Calculated properties

DFT-PBEsol gives Cs4Cr2S5 [Cm] an energy of formation of -0.82 eV/atom.
DFT-r2SCAN predicts that GaAl2P2As [Imm2] has an energy of formation of -0.63 eV/atom.